Calculations on K3InSi2O7 (space group P6_3/mmc) with r2SCAN + spin-orbit coupling yield a valence-band spin splitting Δv of 0.00 meV, a valence-band spin-splitting coefficient α of 0.00 eV Å, a spin-splitting energy ΔE (CB) of 0.00 meV and a conduction-band spin-splitting constant α of 0.00 eV Å.
With r2SCAN + spin-orbit coupling, we obtain for SrScInCl6 (space group P-31c) a valence-band spin splitting Δv of 0.00 meV, a valence-band spin-splitting coefficient α of 0.00 eV Å, a spin-splitting energy ΔE (CB) of 0.00 meV and a conduction-band spin-splitting constant α of 0.00 eV Å.
With r2SCAN + spin-orbit coupling, we obtain for C14H16N2O6S2 (space group P21/c) a valence-band spin splitting Δv of 0.00 meV, a valence-band spin-splitting coefficient α of 0.00 eV Å, a spin-splitting energy ΔE (CB) of 0.00 meV and a conduction-band spin-splitting constant α of 0.00 eV Å.
With r2SCAN + spin-orbit coupling, we obtain for Ba2As3 (space group P2_1/c) a valence-band spin splitting Δv of 0.00 meV, a valence-band spin-splitting coefficient α of 0.00 eV Å, a spin-splitting energy ΔE (CB) of 0.00 meV and a conduction-band spin-splitting constant α of 0.00 eV Å.
Calculations on C4H20N18O2 (space group P-1) with r2SCAN + spin-orbit coupling yield a valence-band spin splitting Δv of 0.00 meV, a valence-band spin-splitting coefficient α of 0.00 eV Å, a spin-splitting energy ΔE (CB) of 0.00 meV and a conduction-band spin-splitting constant α of 0.00 eV Å.
With r2SCAN + spin-orbit coupling, we obtain for Pb4Zr2Sb2O13 (space group Imm2) a valence-band spin splitting Δv of 6 meV, a valence-band spin-splitting coefficient α of 0.16 eV Å and a spin-splitting energy ΔE (CB) of 0.00 meV.
Calculations on (C4H8O2S2)(C4H6O4) (space group P-1) with r2SCAN + spin-orbit coupling yield a valence-band spin splitting Δv of 0.00 meV, a valence-band spin-splitting coefficient α of 0.00 eV Å, a spin-splitting energy ΔE (CB) of 0.00 meV and a conduction-band spin-splitting constant α of 0.00 eV Å.
Calculations on calcium pyrotantalate (space group Cmcm) with r2SCAN + spin-orbit coupling yield a valence-band spin splitting Δv of 0.00 meV, a valence-band spin-splitting coefficient α of 0.00 eV Å, a spin-splitting energy ΔE (CB) of 0.00 meV and a conduction-band spin-splitting constant α of 0.00 eV Å.
With r2SCAN + spin-orbit coupling, we obtain for Ba3BiP (space group Pnma) a valence-band spin splitting Δv of 0.00 meV, a valence-band spin-splitting coefficient α of 0.00 eV Å, a spin-splitting energy ΔE (CB) of 0.00 meV and a conduction-band spin-splitting constant α of 0.00 eV Å.
With r2SCAN + spin-orbit coupling, we obtain for NaTaSiO5 (space group C2/c) a valence-band spin splitting Δv of 0.00 meV, a valence-band spin-splitting coefficient α of 0.00 eV Å, a spin-splitting energy ΔE (CB) of 0.00 meV and a conduction-band spin-splitting constant α of 0.00 eV Å.
With r2SCAN + spin-orbit coupling, we obtain for KAlF4 (space group P4/mbm) a valence-band spin splitting Δv of 0.00 meV, a valence-band spin-splitting coefficient α of 0.00 eV Å, a spin-splitting energy ΔE (CB) of 0.00 meV and a conduction-band spin-splitting constant α of 0.00 eV Å.
With r2SCAN + spin-orbit coupling, we obtain for BiAsO3 (space group P2_1/m) a valence-band spin splitting Δv of 0.00 meV, a valence-band spin-splitting coefficient α of 0.00 eV Å, a spin-splitting energy ΔE (CB) of 0.00 meV and a conduction-band spin-splitting constant α of 0.00 eV Å.
With r2SCAN + spin-orbit coupling, we obtain for Na2Hf(BO3)2 (space group R-3) a valence-band spin splitting Δv of 0.00 meV, a valence-band spin-splitting coefficient α of 0.00 eV Å, a spin-splitting energy ΔE (CB) of 0.00 meV and a conduction-band spin-splitting constant α of 0.00 eV Å.
With r2SCAN + spin-orbit coupling, we obtain for TlCuHfSeS2 (space group Cmcm) a valence-band spin splitting Δv of 0.00 meV, a valence-band spin-splitting coefficient α of 0.00 eV Å, a spin-splitting energy ΔE (CB) of 0.00 meV and a conduction-band spin-splitting constant α of 0.00 eV Å.
Calculations on Cs4AgAuP2 (space group C2/m) with r2SCAN + spin-orbit coupling yield a valence-band spin splitting Δv of 0.00 meV, a valence-band spin-splitting coefficient α of 0.00 eV Å, a spin-splitting energy ΔE (CB) of 0.00 meV and a conduction-band spin-splitting constant α of 0.00 eV Å.
With r2SCAN + spin-orbit coupling, we obtain for BaSrAg2Te2F2 (space group P4mm) a valence-band spin splitting Δv of 0.00 meV, a spin-splitting energy ΔE (CB) of 0.00 meV and a conduction-band spin-splitting constant α of 0.12 eV Å.
Calculations on Tl4SnS4 (space group P2_1/c) with r2SCAN + spin-orbit coupling yield a valence-band spin splitting Δv of 0.00 meV, a valence-band spin-splitting coefficient α of 0.00 eV Å, a spin-splitting energy ΔE (CB) of 0.00 meV and a conduction-band spin-splitting constant α of 0.00 eV Å.
Calculations on RbAg2YCl6 (space group R3) with r2SCAN + spin-orbit coupling yield a valence-band spin splitting Δv of 24 meV and a spin-splitting energy ΔE (CB) of 0.00 meV.
With r2SCAN + spin-orbit coupling, we obtain for C22H28N2O6 (space group P-1) a valence-band spin splitting Δv of 0.00 meV, a valence-band spin-splitting coefficient α of 0.00 eV Å, a spin-splitting energy ΔE (CB) of 0.00 meV and a conduction-band spin-splitting constant α of 0.00 eV Å.
Calculations on Ag3Cl2F (space group Cmc2_1) with r2SCAN + spin-orbit coupling yield a valence-band spin splitting Δv of 17 meV and a spin-splitting energy ΔE (CB) of 0.00 meV.
Calculations on β-Zr2N2S with r2SCAN + spin-orbit coupling yield a valence-band spin splitting Δv of 0.00 meV, a valence-band spin-splitting coefficient α of 0.00 eV Å, a spin-splitting energy ΔE (CB) of 0.00 meV and a conduction-band spin-splitting constant α of 0.00 eV Å.
With r2SCAN + spin-orbit coupling, we obtain for germania (space group Cc) a valence-band spin splitting Δv of 3 meV and a spin-splitting energy ΔE (CB) of 0.00 meV.
With r2SCAN + spin-orbit coupling, we obtain for Cs2AsOF5 (space group I4mm) a valence-band spin splitting Δv of 0.00 meV and a spin-splitting energy ΔE (CB) of 0.00 meV.
Calculations on SrIn2As2 (space group P2/m) with r2SCAN + spin-orbit coupling yield a valence-band spin splitting Δv of 0.00 meV, a valence-band spin-splitting coefficient α of 0.00 eV Å, a spin-splitting energy ΔE (CB) of 0.00 meV and a conduction-band spin-splitting constant α of 0.00 eV Å.